| compound | space group | method | E − E_anatase [meV/atom] |
|---|---|---|---|
| brookite titania | - | GFN1-xTB (tight binding) | -72.96 |
| fluorite-type silicon dioxide | - | DFT (LDA) | 947.4 |
| cubic hafnium dioxide | Fm-3m | SevenNet-0+D3(BJ) (machine-learned potential) | 18.77 |